With r2SCAN + SOC, we obtain for SnPd5Si (No. 123) (r2SCAN structure) a ballistic conductance per unit area across the (001) plane of 0.276 ×10¹⁵ S/m², a ballistic conductance per unit area across the (100) plane of 0.241 ×10¹⁵ S/m², a ballistic conductance per unit area across the (110) plane of 0.253 ×10¹⁵ S/m², a ballistic conductance per unit area across the (101) plane of 0.250 ×10¹⁵ S/m² and a ballistic conductance per unit area across the (111) plane of 0.248 ×10¹⁵ S/m². With optB86b-vdW on r2SCAN geometries, we obtain for titanium diffusion via vacancies in Ru (No. 194) (on Ru's site, paired with a vacancy of Ru) (remark: not checked against measurements) a barrier to long-range 3D migration of 2.20 eV, a maximum saddle-point energy of the dopant-moving jumps, with the lowest dopant–vacancy pair as zero of 0.70 eV and an E_b(solute–vacancy), with E_b > 0 for attraction of 0.10 eV. Calculations on the reaction MoF6* + H* → MoF5* + HF* on Si-terminated Mo5Si3(110) with harmonic transition-state theory on RPBE//rev-vdW-DF2 (remark: a much lower path may exist; DFT didn't follow the whole path) yield a log10 k_fwd (s⁻¹ per site, unit coverages) at 200 °C of -8.4, a log10 k_fwd (s⁻¹ per site, unit coverages) at 300 °C of -4.7, a log10 k_fwd (s⁻¹ per site, unit coverages) at 400 °C of -2.1 and a 300 °C reverse rate constant per site at unit coverages, log10(k/s⁻¹) of -0.6. Calculations on ZrO2 in the monoclinic P21/c phase with cation-site fractions of 6.25% Y and 6.25% Sc and a compensating O-site vacancy fraction of 3.12% (stress-free, one quasi-random Zr28Y2Sc2O62 cell) with r2SCAN (remark: not checked against measurements; a more distorted form of the stress-free polar phase is lower) yield an energy referenced to the polar Pca21 structure of -41.3 meV per formula unit. With PBEsol ΔSCF on r2SCAN+rVV10 geometries, we obtain for a surface N atom (bonded to 3 Ta, and to Si of the adsorbate; 0.8 Å above the adsorbate-free surface's top heavy atom) beside reacted SiH3(NiPr2) (split into C6H16NSi (on N and Ta) and H (on Ta)) on clean cubic TaN(100) in a distorted geometry (coverage 0.65 per nm²) (remark: its lab check passed, but had no case like this; the thin slab distorts; the surface is metastable, as it has a lower form; the slab is probably too thin, so it may be 0.4 eV off; other products may be lower) a BE(N 1s) relative to the Fermi edge with single-line experimental calibration of 396.95 eV and a ΔE_B(N 1s) relative to the substrate line of -1.69 eV. Calculations on β-phase Si3N4(0001) with 6.0 NH2 and 6.0 NH per square nanometre and SiH2I2 adsorbed on it (coverage 0.67 per nm², intact) with r2SCAN+rVV10 (remark: not checked against measurements) yield an adsorption energy, negative when adsorption is favourable of -0.68 eV. With ωB97M-V/SMD//B3LYP-D4, we obtain for the third saddle point along the reaction path for Si–O bond rupture by NH3 in water-solvated Si(OSiH3)2(OH)-OSiH3 (cluster model for SiO2) (3 further explicit waters, etchant at 1 mol/L, associative path; at this point: 2 H transfers) a Wiberg index of the scissile Si–O bond to the leaving group of 0.55, an IAO charge on the central Si atom of 1.78 e and a q_IAO(leaving O) of -1.01 e. With PBE0-D3(BJ), we obtain for gaseous ZrCl3(OiPr) a d(Zr-Cl), centre to ligand of 2.345 Å, a d(Zr-O), centre to ligand of 1.859 Å, an intrinsic atomic orbital charge on the central Zr of 1.36 e and a Q_Bader of the central Zr of 2.45 e.